First-principles data

Within B3LYP-D4/C-PCM with no outer waters, [Mn(NH3)2(H2O)4]³⁺(aq) (octahedral coordination, spin multiplicity 5) is found to have a O-H bond length of the most positive H of 0.975 Å, a zero-point energy of 465.9 kJ/mol and a coordination number of Mn of 6.
the gas-phase dissociative ionization e⁻ + Nb(NtBu)Br → NbBr⁺ + NtBu + 2 e⁻ was studied in r2SCAN-D4//ωB97X-D3(BJ) (remark: not checked against measurements), where its thermochemical threshold energy at 0 K equals 12.51 eV.